First-principles data

Y<sub>2</sub>K<sub>2</sub>Se<sub>3</sub>S (space group Cm) | HISS (remark: doubtful: it includes the strain energy of another functional's geometry) | energy of mixing from KYS2 and KYSe2 in the P-3m1 structure 4.748 meV/atom